Computed values

[transition-state theory on r2SCAN+rVV10] Ru(0001) (clean surface), tricarbonyl(1,3-cyclohexadiene)ruthenium adsorbed on a full inhibitor layer of trimethoxy(propyl)silane (bound by Si(nPr)(OMe)3 → SiC6H15O3* + ½ H2; 1.9 per nm²), less one molecule per cell,, A = 1.57 nm², P = 10 Pa (remark: not checked against measurements; with estimated vibrations): common logarithm of the fraction of sites occupied by the intact molecule at equilibrium at 250 °C, disregarding reactions = -4.2
[r2SCAN on r2SCAN+rVV10 geometries] a-SiO2 (normal density, bond-switching model), one CO2 molecule, passing through a ring of 7 Si and 7 O at one periodic cell's bottleneck, centred 2.42 Å from the nearest atom of the undisturbed structure, closest contact 2.55 Å between C of the gas and O of the glass (remark: not checked against measurements; the glass is a bond-switching model): Ea for permeation (highest transition state on the easiest route through the glass vs. the free gas) = 0.92 eV, energy barrier for diffusion along the easiest path through the glass (highest point minus lowest-energy site) = 1.13 eV
[r2SCAN + Boltzmann transport with a constant mean free path] monoclinic BaSb3 in C2/m, r2SCAN-relaxed structure, c < b < a (remark: this method missed its lab check; without dispersion, so weakly bound layers or chains may lie too far apart; the mean Hall coefficient's sign depends on the scattering that is assumed; the bands' parts of the mean Hall coefficient nearly cancel, so unequal scattering could change even its sign; so anisotropic that a polycrystal's value can lie far from the mean): direction-averaged ordinary low-field Hall coefficient RH at 295 K (negative for electrons) = -23.4 ×10⁻¹⁰ m³/C
[r2SCAN meta-GGA] SiC in P63mc, 4H polytype, in shear on (11-22) along [11-2-3], other stresses relaxed: shear stress (true) at 21% applied shear strain = 44.0 GPa, shear stress (true) at 24.5% applied shear strain = 50.4 GPa, shear stress (true) at 28% applied shear strain = 55.5 GPa, shear stress (true) at 29.8% applied shear strain = 57.1 GPa, shear stress (true) at 31.5% applied shear strain = 58.1 GPa, shear stress (true) at 33.2% applied shear strain = 57.2 GPa
[RPBE//rev-vdW-DF2] IrSi(011) (Si termination, axes b < a < c) with a CH2CHCH2 adlayer, 1.57 nm² surface supercell (remark: not checked against measurements; at best metastable in rev-vdW-DF2; a forced packing, past saturation): ΔEf per adsorbate at 8.3 nm^-2 vs. CH4(g) and H2(g), mean = 4.61 eV
[ωB97M-V/SMD//B3LYP-D4 with no outer waters] conversion of [Sb(OH)3] to [Sb(NH3)(OH)3] by uptake of one NH3 molecule in water (remark: not checked against measurements, and ωB97M-V/SMD's mean absolute error on binding constants is 8.1 log units): log Keq at 25 °C = -2.3, standard reaction free energy ΔG° at 25 °C = 12.8 kJ/mol
[r2SCAN ΔSCF on r2SCAN+rVV10 geometries] hydroxylated m-HfO2(-111) with terminal and bridging OH coverages of 2.3 and 2.3 nm⁻², surface Hf atom (bonded to 6 O, and to N of the adsorbate; 1.8 Å below the adsorbate-free surface's top heavy atom; one of 2 alike) beside the adsorbed product of the step O-Hf(C5H5)(NMe2)2* + O3 → O-Hf(C5H5)(NMe2)(NMeCH2-OOOH)* (earlier: HfCp(NMe2)3 binds at O-H and loses NMe2 as HNMe2), adsorption density 0.76 nm⁻² (remark: its lab check passed, but had no case like this; its calibration, in a metal, may not carry over; the product may have lower forms; less sure for a transition metal in a compound): EB(Hf 4f7/2) (adsorbate-free surface E_vac = 0, calibrated to one experimental line) = 21.34 eV
[optB88-vdW//PBE0-D3(BJ)] gas-phase reaction CHCCHCCF2 → CHCCCCF2 + H: reaction enthalpy at 298 K = 316.9 kJ/mol
[r2SCAN meta-GGA] hexagonal GaN (P63mc) with Ge substituting for 6.25% of the Ga atoms (2.7×10²¹ cm⁻³), regularly spaced neutral dopants, constrained to the pristine r2SCAN cell, no SO coupling (remark: the same calculation in HSE06 missed its lab check; the Fermi level is uncertain): Fermi energy EF above the valence-band maximum (VBM) = 4.010 eV, energy upshift ΔE of the fundamental absorption edge = 2.009 eV
[r2SCAN meta-GGA] amorphous oxide with a metal composition of In:Ga:Zn = 2:2:1, O atom (bonded to 1 In, 1 Ga and 1 Zn; to 1 In, 2 Ga and 1 Zn without the defect; 4.00 Å from the defect) at interstitial H (charge -1; as a hydroxyl; nearest metals Ga at 2.4 Å, In at 2.6 Å, In at 2.7 Å, In at 3.2 Å and In at 3.2 Å) (remark: not checked against measurements; a learned potential made the glass; metals trap two of the electrons, and in HSE06 such forms are almost never as stable as charge +1; includes a lasting rearrangement of the glass; without the cell's charged background, about 0.2 eV higher per unit of positive charge; with the core hole its sign may differ): initial-state O 1s core-level binding energy shift relative to the O average in the defect-free film = -0.20 eV, initial-state oxygen 1s core-electron binding energy minus that of the same atom without the defect = -0.24 eV
[r2SCAN meta-GGA] Mn substituting for Al at the (101)[010] symmetric tilt grain boundary in θ-CuAl2, 1.08 solute atoms per nm² (remark: a lower structure of the clean boundary exists): nearest-neighbor Mn-Cu distance (shortest) = 2.66 Å, nearest-neighbor Mn-Al distance (shortest) = 2.82 Å, dilation normal to the GB plane relative to the clean GB = -0.01 Å, Mn dopant magnetic moment = 3.89 μB
[r2SCAN-D4/SMD//B3LYP-D4] aqueous cleavage of the Si-As bond of Si(OH)3-AsH2 (a cluster model of arsenic-doped silicon) by F⁻, 3 extra explicit H2O, [etchant] = 1 M, associative pathway (remark: this method missed its lab check; the change with temperature is unreliable): log10(k_Eyring/s⁻¹) per bond at 80 °C with 1 mol/L etchant = 5.8
[harmonic transition-state theory on RPBE//rev-vdW-DF2] H atom transfer from adsorbed SiHF3 to the Si-terminated C54-TiSi2(111) surface, leaving SiF3* (remark: DFT didn't follow the whole path): log₁₀(k_−1/s⁻¹), reverse step, per site with θ = 1 for each reacting adsorbate, T = 300 °C = 5.3, log10 of the probability of reaction per surface impingement from the gas at 300 °C = -9.9
[PBE0-D3(BJ)] gaseous ZnMe(hfac), hfac: hexafluoroacetylacetonato: Zn-C bond length (central atom to ligand) = 1.922 Å, Zn-O bond length (central atom to ligand) = 1.970 Å, intrinsic atomic orbital charge on the central Zn = 1.33 e, net Bader charge on the Zn center = 1.08 e
[LAK on r2SCAN geometries] amorphous Ga-Zn-O with Ga:Zn = 1:5, O atom (bonded to 2 Ga and 2 Zn; 3.59 Å from the defect) at interstitial H (charge +1; as a hydroxyl; nearest metals Zn at 2.6 Å, Zn at 2.7 Å, Zn at 2.8 Å, Zn at 3.0 Å and Zn at 3.0 Å) (remark: such values missed their lab check; a learned potential made the glass; includes a lasting rearrangement of the glass): ¹⁷O NMR quadrupolar coupling parameter C_Q = -1.12 MHz
[r2SCAN+rVV10] single Co adatom on 1 ML pseudomorphic Ta/Mo(110) (remark: this method missed its lab check on metal adatoms; functionals disagree on its spin; the added element's arrangement is assumed): E_ads (vs. isolated atom, negative = bound) = -4.490 eV